DFT results

Compound & Space group & Method & Result & lab value \\
\hline
MoSnS4 & Cmmm & PBEsol & ρ 4.564 g/cm^3; nearest-neighbor distance averaged over all atoms 2.404 Å; unit-cell edge length a 7.975 Å; b 8.067 Å; unit-cell edge length c 3.878 Å; average of the 6 shortest interatomic distances from the Mo site 2.386 Å & - \\
CdPbSSe & R3m & PBEsol & ρ 5.734 g/cm^3; nearest-neighbor distance averaged over all atoms 2.629 Å; unit-cell edge length a 4.316 Å; unit-cell edge length c 23.20 Å; average of the 4 shortest interatomic distances from the Pb site 2.856 Å & - \\
WPtGe & P-62m & PBE & ρ 15.91 g/cm^3; nearest-neighbor distance averaged over all atoms 2.490 Å; unit-cell edge length a 6.356 Å; unit-cell edge length c 4.042 Å; average of the 12 shortest interatomic distances from the Pt site 2.812 Å & - \\
VWS3Se & P3m1 & PBE+D3(BJ) & ρ 6.434 g/cm^3; nearest-neighbor distance averaged over all atoms 2.393 Å; unit-cell edge length a 3.177 Å; unit-cell edge length c 12.10 Å; average of the 6 shortest interatomic distances from the V site 2.401 Å & - \\
Al & Im-3m & PBE & ρ 2.641 g/cm^3; nearest-neighbor distance averaged over all atoms 2.804 Å; unit-cell edge length a 3.237 Å; shortest Al–X distance (X any atom) 2.804 Å & Al (phase not stated): density 2.7 g/cm³ (293 K, cubic) \\
Ge2Sc2STe4 & R3m & rev-vdW-DF2 & ρ 5.234 g/cm^3; nearest-neighbor distance averaged over all atoms 2.775 Å; unit-cell edge length a 4.019 Å; unit-cell edge length c 52.91 Å; average of the 6 shortest interatomic distances from the Sc site 2.916 Å & - \\
SiGe5Sb8 & Pm & PBE & ρ 4.725 g/cm^3; nearest-neighbor distance averaged over all atoms 2.710 Å; unit-cell edge length a 11.09 Å; b 4.411 Å; unit-cell edge length c 11.26 Å; β (conventional cell) 119.4 ° & - \\
rock-salt NbC & Fm-3m & PBE & ρ 7.769 g/cm^3; nearest-neighbor distance averaged over all atoms 2.238 Å; unit-cell edge length a 4.476 Å; average of the 6 shortest interatomic distances from the Nb site 2.238 Å & density 7.8 g/cm³ (298 K), a = 4.461 Å (γ, fcc (rock-salt)) \\